Simulation summary

Calculations on an O atom (bonded to 2 In and 1 Ga; 3.38 Å from the defect) at an O vacancy with one H 2.2 Å away (charge -1; as H on metal; the missing O was bonded to 1 In, 1 Ga and 1 Zn; the metals nearest to the vacant site are In at 1.6 Å, Ga at 1.7 Å, Zn at 2.5 Å, Zn at 2.7 Å and Ga at 3.7 Å) in InGaZnO4 (amorphous) with r2SCAN (remark: not checked against measurements; a learned potential made the glass; metals trap two of the electrons, and in HSE06 such forms are almost never as stable as charge +1; without the cell's charged background, about 0.2 eV higher per unit of positive charge; with the core hole its sign may differ) yield an O 1s binding energy shift in the initial-state approximation, relative to the O mean in the pristine film of -0.05 eV and an initial-state ΔBE(O 1s) vs. the same atom without the defect of -0.31 eV. Calculations on an O atom (bonded to 3 In and 1 Ga; 3.89 Å from the defect) at interstitial H (charge +1; as a hydroxyl; nearest metals Ga at 2.2 Å, Ga at 2.5 Å, In at 2.7 Å, In at 2.8 Å and Ga at 2.8 Å) in amorphous indium gallium oxide with an atomic In:Ga ratio of 2:1 with r2SCAN (remark: not checked against measurements; a learned potential made the glass; without the cell's charged background, about 0.2 eV higher per unit of positive charge; with the core hole its sign may differ) yield an O 1s binding energy shift in the initial-state approximation, relative to the O mean in the pristine film of 0.22 eV and an initial-state ΔBE(O 1s) vs. the same atom without the defect of 0.05 eV. Calculations on an O atom (neighbours Ga at 1.84 Å (which has 4 O), Ga at 1.87 Å (4 O), Ga at 1.88 Å (4 O); 2.55 Å from the defect) at an O vacancy (charge 0; the missing O was bonded to 3 Ga; nearest metals Ga at 1.4 Å, Ga at 1.7 Å, Ga at 2.4 Å, Ga at 3.5 Å and In at 3.6 Å) in amorphous In-Ga-Zn oxide (In:Ga:Zn = 1:4:1) with r2SCAN (remark: not checked against measurements; a learned potential made the glass; with the core hole its sign may differ) yield an O 1s binding energy shift in the initial-state approximation, relative to the O mean in the pristine film of 0.81 eV and an initial-state ΔBE(O 1s) vs. the same atom without the defect of 0.43 eV. Calculations on an O atom (bonded to 3 Ga; 3.23 Å from the defect) at an O vacancy (charge +2; the missing O was bonded to 3 Ga; nearest metals Ga at 2.1 Å, Ga at 2.5 Å, Ga at 2.8 Å, Ga at 3.1 Å and Ga at 3.2 Å) in amorphous indium gallium oxide with an atomic In:Ga ratio of 1:5 with r2SCAN (remark: not checked against measurements; a learned potential made the glass; without the cell's charged background, about 0.2 eV higher per unit of positive charge; with the core hole its sign may differ) yield an O 1s binding energy shift in the initial-state approximation, relative to the O mean in the pristine film of 0.37 eV and an initial-state ΔBE(O 1s) vs. the same atom without the defect of 0.04 eV.